DFT results

Crystal & Case & Theory & Remark & Result \\
\hline
InGaZnO$_{4}$ in a low-density amorphous state at 4.75 g/cm³ & O atom (bonded to 2 In, 1 Ga and 1 Zn; 2.71 Å from the defect) at an O vacancy (charge 0; the missing O was bonded to 2 Ga and 1 Zn; nearest metals Ga at 2.1 Å, Ga at 2.4 Å, Zn at 2.6 Å, In at 3.6 Å and In at 3.6 Å) & r2SCAN & not checked against measurements; a learned potential made the glass; with the core hole its sign may differ & initial-state O 1s binding-energy shift (relative to its element's mean in the defect-free film) 0.62 eV; initial-state O 1s binding-energy shift (relative to the same atom without the defect) 0.23 eV \\
amorphous GaZnO_x (Ga/Zn = 1/1) & O atom (bonded to 4 Zn; 3.46 Å from the defect) at an O vacancy (charge 0; the missing O was bonded to 1 Ga and 3 Zn; nearest metals Zn at 1.5 Å, Ga at 1.7 Å, Zn at 1.8 Å, Zn at 2.5 Å and Ga at 3.3 Å) & r2SCAN & not checked against measurements; a learned potential made the glass; with the core hole its sign may differ & initial-state O 1s binding-energy shift (relative to its element's mean in the defect-free film) -0.28 eV; initial-state O 1s binding-energy shift (relative to the same atom without the defect) -0.06 eV \\
amorphous InZnO_x (In/Zn = 1/2) & O atom (bonded to 1 In and 3 Zn; 3.63 Å from the defect) at an O vacancy (charge +2; the missing O was bonded to 2 In and 2 Zn; nearest metals In at 2.2 Å, Zn at 2.3 Å, Zn at 2.4 Å, In at 2.6 Å and Zn at 3.4 Å) & r2SCAN & not checked against measurements; a learned potential made the glass; includes a lasting rearrangement of the glass; without the cell's charged background, about 0.2 eV higher per unit of positive charge; with the core hole its sign may differ & initial-state O 1s binding-energy shift (relative to its element's mean in the defect-free film) 0.65 eV; initial-state O 1s binding-energy shift (relative to the same atom without the defect) 0.28 eV \\
amorphous Ga2O3 & O atom (bonded to 3 Ga; 1.73 Å from the defect) at interstitial H (charge +1; as a hydroxyl; nearest metals Ga at 2.4 Å, Ga at 2.5 Å, Ga at 2.5 Å, Ga at 2.7 Å and Ga at 2.8 Å) & r2SCAN & not checked against measurements; a learned potential made the glass; without the cell's charged background, about 0.2 eV higher per unit of positive charge; with the core hole its sign may differ & initial-state O 1s binding-energy shift (relative to its element's mean in the defect-free film) 0.73 eV; initial-state O 1s binding-energy shift (relative to the same atom without the defect) 0.48 eV \\
amorphous multicomponent oxide with In, Ga and Zn cations in a mole ratio of 1:1:4 & O atom (bonded to 1 Ga and 3 Zn; 3.60 Å from the defect) at interstitial H (charge -1; as a hydroxyl; nearest metals Zn at 2.3 Å, In at 2.6 Å, Ga at 2.7 Å, In at 2.8 Å and Ga at 2.8 Å) & r2SCAN & not checked against measurements; a learned potential made the glass; it may ionize in a larger cell; metals trap two of the electrons, and in HSE06 such forms are almost never as stable as charge +1; without the cell's charged background, about 0.2 eV higher per unit of positive charge; with the core hole its sign may differ & initial-state O 1s binding-energy shift (relative to its element's mean in the defect-free film) 0.23 eV; initial-state O 1s binding-energy shift (relative to the same atom without the defect) 0.05 eV \\
amorphous multicomponent oxide with In, Ga and Zn cations in a mole ratio of 1:3:2 & O atom (neighbours Ga at 1.82 Å (which has 4 O), Ga at 1.83 Å (4 O), Zn at 1.97 Å (4 O)), defect-free, melt-quenched sample 5 & r2SCAN & not checked against measurements; a learned potential made the glass & initial-state O 1s binding-energy shift (relative to its element's mean in the defect-free film) 0.10 eV \\
amorphous multicomponent oxide with In, Ga and Zn cations in a mole ratio of 5:1:6 & O atom (neighbours Ga at 1.87 Å (which has 4 O), Zn at 2.01 Å (4 O), In at 2.09 Å (5 O); 2.37 Å from the defect) at an O vacancy (charge +2; the missing O was bonded to 2 In and 1 Zn; nearest metals Zn at 2.1 Å, In at 2.4 Å, In at 2.4 Å, Zn at 3.0 Å and In at 3.3 Å) & r2SCAN & not checked against measurements; a learned potential made the glass; includes a lasting rearrangement of the glass; without the cell's charged background, about 0.2 eV higher per unit of positive charge; with the core hole its sign may differ & initial-state O 1s binding-energy shift (relative to its element's mean in the defect-free film) 0.45 eV; initial-state O 1s binding-energy shift (relative to the same atom without the defect) 0.62 eV \\
amorphous Al2O3 on amorphous InGaZnO4 & model's only O atom bonded to two In, one Al and one Zn in the amorphous InGaZnO4 in a stack & PBEsol on HSE06 geometries & atoms' shifts narrowly missed their lab check; one small model of the interface & initial-state O 1s binding-energy shift (relative to the mean line inside the amorphous InGaZnO4) -0.43 eV \\